{"formula": "Pt1 Yb1 Zn1", "sg": "Pnma, no. 62", "xc": "r2SCAN", "product of resistivity and electron mean free path along the least favourable axis [×10⁻¹⁶ Ω m²]": 20.0}